## hydroxylated monoclinic HfO2(-111), with 2.3 terminal OH and 2.3 bridging OH per nm², Cl atom (in Cl3Zr; bonded to Zr) of the adsorbed product of the step O-H* + ZrCl4 → O-ZrCl3* + HCl, coverage 0.76 per nm²
r2SCAN+rVV10 results
remark: the product may have lower forms
Cl–Zr bond length: 2.37 Å
Δz above the uppermost heavy atom of the adsorbate-free surface: 2.6 Å